| compound | symmetry | system | method | remark | result | measured |
|---|---|---|---|---|---|---|
| Ag2CuTaTe4 | P-42m | Zn substituting for Cu, 1 in 4 | DFT (r2SCAN) | - | calculated max. energy gap near EF 0.866 eV; calculated E_LUMO − E_HOMO 0.163 eV | - |
| Sn2TiO4 | P42/mbc | Te_Sn defect, 1 in 8 | hybrid DFT (HSE06) | - | a-axis lattice constant 8.695 angstrom; unit-cell parameter c 5.860 angstrom; mean dopant–neighbour distance over the 3 closest atoms 2.254 angstrom; lattice volume change on a per-atom basis 2.663 % | - |
| NaLiZnO2 | C2/m | (100) face, 21.1 Å film | r²SCAN+D3(BJ) | - | calculated minimum direct energy gap 2.293 eV | - |
| CoFe | Pm-3m | (110) face, 7.9 Å film | hybrid DFT (HSE06) | - | magnetization M 2.5 μB/atom | - |
| Ru2NiCu5 | P3m1 | (11-20) face, 5.1 Å film | hybrid DFT (HSE06) | - | work function 4.2 eV | - |
| Pb4S3Se | Pmmn | (010) surface, 9.0 Å film | DFT (r2SCAN) | - | E_surf 0.3 J/m² | - |
| InGa2AlSb4 | P-42m | Sn_Ga defect, 1 in 8 | r²SCAN+rVV10 | doubtful | substitutional energy 1.1 eV | - |
| brownmillerite-type Ca2Al2O5 | - | Ti_Al defect (4-fold site), 1 in 8 | hybrid DFT (HSE06) | - | calculated E_LUMO − E_HOMO 2.664 eV; total spin magnetic moment of the cell 1 Bohr magnetons; highest spin magnetic moment among all atomic sites 0.823 Bohr magnetons | - |
| Ca5MgTe4S2 | C2/m | - | DFT-PBEsol | - | volume 28 Å^3/atom | - |
| CaPdAs2 | Cmcm | (001) face, 4.6 Å film | DFT-PBEsol | - | E_surf 0.6 J/m² | - |
| KLiZnTe2 | C2/m | (100) face, 6.0 Å film | DFT-PBEsol | - | mean nearest-neighbour (NN) spacing 2.810 angstrom; film thickness t from the outermost nuclear positions 4.514 angstrom; minimum nearest-neighbour distance 2.639 angstrom | - |
| RbCl2F | Cm | (010) surface, 6.9 Å film | DFT-PBEsol | - | electron affinity (EA) 3.5 eV | - |
| PtNi6Ge | P-6m2 | neutral Pt_Ni defect (site 1 of 2), 24-atom cell, from the pure elements | DFT-PBEsol | - | formation energy E_f 0.2 eV | - |
| Ti3Cu2O | P4132 | - | MACE-MPA-0 (machine-learned potential) | - | enthalpy of formation -1.0 eV atom⁻¹ | - |
| FrK2CrO4 | I-42m | (100) face, 6.4 Å film | DFT-PBEsol | - | work function 1.5 eV | - |
| In5GaAs4Sb2 | P3m1 | Ge_As defect (site 1 of 4), 1 in 12 | BEEF-vdW | doubtful: it includes the strain energy of another functional's geometry | substitutional energy 1.0 eV | - |
| ordered RbCl0.8I0.2 | C2/m | (010) face, 9.4 Å film | DFT (r2SCAN) | - | E_vac − E_VBM 5.4 eV | - |
| Sc4In2O | I4/mmm | (001) face, 15.1 Å film | SevenNet-0 (machine-learned potential) | - | E_surf 0.3 J/m² | - |
| BaMgAu | P4/nmm | (101) face, 15.9 Å film | r²SCAN+SOC | - | work function 3.3 eV | - |
| HfSe3 | P21/m | sheet, 3 layers | DFT (r2SCAN) | - | calculated E_gap 0.6 eV | bulk HfSe3 (ZrSe3 type, P21/m): optical gap 1.02 eV (diffuse reflectance spectroscopy) |
| Ge | - | - | DFT (r2SCAN) | - | bulk elastic modulus 72 GPa | bulk modulus 77 GPa (298 K) |
| Ba2ThS6 | P42/nmc | (100) face, 10.9 Å film | hybrid DFT (HSE06) | - | electron affinity (EA) 2.7 eV | - |
| LaCuGe2 | Cmcm | (001) surface, 8.4 Å film | DFT-PBEsol | - | D(E) averaged from about 0.2 eV below to about 0.2 eV above EF 0.514 states/eV per atom | - |
| Bi2SbGaTe6 | Pm | sheet, 2 layers | r²SCAN+rVV10 | - | mean nearest-neighbour (NN) spacing 2.927 angstrom; thickness excluding van der Waals radii 17.94 angstrom; average interlayer distance d 10.39 angstrom | - |